Simulation summary

When the F-43m CdSe(110)/Fm-3m CsH(100) heterojunction is calculated with r²SCAN+rVV10 with HSE06 band edges, the band offset VBM(CdSe) − VBM(CsH) is 0.431 eV and the band offset CBM(CdSe) − CBM(CsH) is -1.40 eV.

When the P-4m2 CdZnTe₂(100) [zincblende (110)]/Fd-3m Si(110) heterojunction is calculated with r²SCAN+rVV10 with HSE06 band edges, the band offset VBM(CdZnTe₂) − VBM(Si) is -0.514 eV and the band offset CBM(CdZnTe₂) − CBM(Si) is -0.101 eV.

We ran r²SCAN+rVV10 with HSE06 band edges on the F-43m CdS(110)/Cmc2₁ BaMgF₄(010) heterojunction and found that its band offset VBM(CdS) − VBM(BaMgF₄) is 4.24 eV and its band offset CBM(CdS) − CBM(BaMgF₄) is -3.12 eV.

We ran r²SCAN+rVV10 with HSE06 band edges on the Pnma GdAlO₃(100)/Ia-3 Lu₂O₃(110) heterojunction (remark: 4f levels left out) and found that its band offset VBM(GdAlO₃) − VBM(Lu₂O₃) is -0.685 eV and its band offset CBM(GdAlO₃) − CBM(Lu₂O₃) is 0.436 eV.

When the R-3 ZnSnF₆(11-20)/Amm2 BaTiO₃(100) heterojunction, fit 2 is calculated with r²SCAN+rVV10 with HSE06 band edges, the band offset VBM(ZnSnF₆) − VBM(BaTiO₃) is -3.44 eV and the band offset CBM(ZnSnF₆) − CBM(BaTiO₃) is -0.633 eV.

When the Pa-3 MgTe₂(110)/Fd-3m Ge(110) heterojunction is calculated with r²SCAN+rVV10 with HSE06 band edges, the band offset VBM(MgTe₂) − VBM(Ge) is -1.38 eV and the band offset CBM(MgTe₂) − CBM(Ge) is -0.311 eV.

When the Fm-3m NaCl(100)/F-43m BN(100) heterojunction is calculated with r²SCAN+rVV10 with HSE06 band edges, the band offset VBM(NaCl) − VBM(BN) is -2.07 eV and the band offset CBM(NaCl) − CBM(BN) is -1.17 eV.

We ran r²SCAN+rVV10 with HSE06 band edges on the Pm-3m BaSnO₃(100)/I4₁/amd ZrSiO₄(110) heterojunction and found that its band offset VBM(BaSnO₃) − VBM(ZrSiO₄) is 0.688 eV and its band offset CBM(BaSnO₃) − CBM(ZrSiO₄) is -3.22 eV.